{"compound": "LiBeP", "space_group": "P4/nmm", "method": "DFT (r2SCAN)", "density [g/cm³]": 1.99, "energy above competing phases [meV/atom]": -127, "cohesive energy [eV/atom]": 3.59, "experiment": "density 1.98 g/cm³ (anti-PbFCl type)"}
{"compound": "KPd2Se3", "space_group": "R-3m", "system": "(0001) surface", "method": "DFT (r2SCAN)", "surface energy [J/m2]": 0.2}
{"compound": "Ba2Ni5Si4", "space_group": "C2/m", "method": "DFT (r2SCAN)", "plasma energy in r2SCAN [eV]": 3.05, "resistivity at 300 K of a square wire 8 nm wide in r2SCAN [μΩ cm]": 40.9, "phonon-limited resistivity at 77 K by Ziman's formula in r2SCAN [μΩ cm]": 14.28, "Drude lifetime of the electrons at 300 K in r2SCAN [fs]": 7.5, "rise of the phonon-limited resistivity with temperature at 300 K in r2SCAN [% per K]": 0.351, "ratio of the highest to the lowest resistivity by direction in r2SCAN": 6.51}
{"compound": "yttrium gold antimonide YAuSb", "space_group": "P6_3/mmc, #194", "method": "DFT (r2SCAN)", "bulk modulus [GPa]": 79}
{"compound": "indium aluminum oxide InAlO3", "space_group": "Pnma, #62", "method": "HSE06, on the structure from r2SCAN", "electronic permittivity in HSE06": 3.85}
{"compound": "pyrochlore Ca2Sb2O7", "method": "DFT (r2SCAN)", "density [g/cm³]": 5.23, "energy above competing phases [meV/atom]": 27, "cohesive energy [eV/atom]": 4.98}
{"compound": "erbium gallium telluride Er2GaTe", "space_group": "Cmcm, #63", "method": "hybrid DFT (HSE06)", "remark": "without scattering by electrons; metallic, and in good metals electrons carry most of the heat; the lattice part leaves out scattering by electrons, so may be too high", "lattice thermal conductivity along a at 300 K by the Boltzmann equation in HSE06 [W/(m K)]": 6.86, "lattice thermal conductivity along b at 300 K by the Boltzmann equation in HSE06 [W/(m K)]": 2.86, "lattice thermal conductivity along c at 300 K by the Boltzmann equation in HSE06 [W/(m K)]": 6.65, "mean lattice thermal conductivity with one isotope of each element at 300 K by the Boltzmann equation in HSE06 [W/(m K)]": 5.54, "lattice thermal conductivity in its best direction at 300 K by the Boltzmann equation in HSE06 [W/(m K)]": 6.86}
{"compound": "Pd3Ag4 intermetallic", "space_group": "Immm, #71", "method": "DFT (r2SCAN)", "density [g/cm³]": 11.02, "energy above competing phases [meV/atom]": 6, "cohesive energy [eV/atom]": 3.47, "states at Fermi level [per eV per atom]": 0.36}
{"compound": "SrSCl", "space_group": "Immm, #71", "system": "wavelength: 355, thickness: 2000, diameter: 50, bias: 3, gap: HSE06, bands: semilocal, electron mobility: 2.5, hole mobility: 2.5, permittivity: 9", "method": "a photodiode's simulation (drift-diffusion from r2SCAN+rVV10 and HSE06, with an input set by hand)", "remark": "with an input set by hand", "photodiode bandwidth [GHz]": 0.19, "quantum efficiency at 355 nm [%]": 3, "bandwidth-efficiency product [GHz]": 0.01, "saturation current density [A/cm²]": 38.1}
{"compound": "cherepanovite (RhAs)", "method": "DFT (PBEsol)", "phonon-limited resistivity at 300 K [μΩ cm]": 53}
{"compound": "Cu2ZnSnTe3Se", "space_group": "P1, #1", "method": "hybrid DFT (HSE06)", "volume [Å³/atom]": 28}
{"compound": "AgGaSeS", "space_group": "Cc", "method": "DFT (r2SCAN)", "lattice thermal conductivity in its best direction at 300 K by the Boltzmann equation in r2SCAN [W/(m K)]": 0.81}
{"compound": "ZnAlAsS", "space_group": "R3m, #160", "system": "bands: hse06, direction: fastest, kelvin: 300, field: 100, length: 50", "method": "ensemble Monte Carlo (on r2SCAN's valleys corrected by HSE06)", "mean velocity of electrons over their first 50 nm at 100 kV/cm [10⁷ cm/s]": 2.35, "electron mobility along the field by Monte Carlo [cm²/(V s)]": 680}
{"compound": "beta-GaO(OH)", "method": "DFT (r2SCAN)", "density [g/cm³]": 5.41, "energy above competing phases [meV/atom]": 14, "cohesive energy [eV/atom]": 4.42, "experiment": "GaO(OH) (phase not stated): density 5.23 g/cm³ (orthorhombic)"}
{"compound": "ZnGaAsS", "space_group": "R3m, #160", "method": "G0W0@r2SCAN (with r2SCAN's spin-orbit coupling added)", "calculated least direct gap by G0W0 with spin-orbit coupling [eV]": 2.13, "calculated excess of the least direct gap over the band gap by G0W0 with spin-orbit coupling [eV]": 0.00}
{"compound": "zinc molybdenum oxide Zn2Mo3O8", "space_group": "P6_3mc, #186", "system": "temperature: 300, mass of: Zn, mass: 24.3", "method": "Boltzmann equation in r2SCAN+U, with Zn's mass set to 24.3", "mean lattice thermal conductivity at 300 K by the Boltzmann equation in r2SCAN+U, with one element's mass changed [W/(m K)]": 12.19, "lattice thermal conductivity in its best direction at 300 K by the Boltzmann equation in r2SCAN+U, with one element's mass changed [W/(m K)]": 14.50, "lattice thermal conductivity in its worst direction at 300 K by the Boltzmann equation in r2SCAN+U, with one element's mass changed [W/(m K)]": 7.58, "ratio of the best direction's lattice thermal conductivity to the worst's at 300 K by the Boltzmann equation in r2SCAN+U, with one element's mass changed": 1.91, "mean lattice thermal conductivity with one isotope of each element at 300 K by the Boltzmann equation in r2SCAN+U, with one element's mass changed [W/(m K)]": 12.65, "mean width of the phonons, as a share of their frequency, at 300 K by the Boltzmann equation in r2SCAN+U, with one element's mass changed [%]": 1.15}
{"compound": "Pr5GeSi2", "space_group": "I4/mcm", "method": "DFT (PBEsol)", "shear modulus [GPa]": 31, "Young's modulus [GPa]": 80}
{"compound": "beryllium tin phosphide BeSnP2", "space_group": "I-42d, #122", "system": "temperature: 600, bands: hse06, carriers: holes, doping: 19", "method": "phonons at Γ and the response to a field (r2SCAN+rVV10)", "static permittivity, as AMSET was given it": 11.7, "polar phonon's effective energy [meV]": 40}
{"compound": "Mg2InPN4", "space_group": "Pmn21", "method": "DFT (r2SCAN)", "electronic permittivity by r2SCAN": 4.69}
{"compound": "scandium titanium nitride Sc2Ti2N3", "space_group": "R-3m, #166", "system": "spin-orbit: if heavy", "method": "isotropic Eliashberg theory in r2SCAN", "superconducting temperature by isotropic Eliashberg theory [K]": 0.2}
{"compound": "magnesium rhodium germanide Mg5Rh6Ge", "space_group": "Immm, #71", "system": "(100) face", "method": "DFT (r2SCAN)", "surface energy [J/m2]": 1.7}
{"compound": "yttrium zinc germanide YZnGe", "space_group": "P6_3/mmc, #194", "method": "r2SCAN, from the Fermi surface", "mean plasma frequency [eV]": 2.62}
{"compound": "sodium gadolinium selenide NaGd2Se3", "space_group": "C2/m, #12", "method": "DFT (r2SCAN)", "net magnetic moment [μB/atom]": 0.0}
{"compound": "scandium aluminum germanide ScAlGe", "space_group": "Cmcm, #63", "method": "DFT (r2SCAN)", "ratio of the second-greatest to the greatest of the three principal plasma energies": 0.86, "share of sunlight that a flat surface absorbs [%]": 45, "transmittance of daylight through a film 10 nm thick [%]": 20, "plasmonic quality −ε1/ε2 at 633 nm": 0.00, "reflectance at 633 nm [%]": 54, "contrast of the reflectance between polarisations at 633 nm [points]": 8}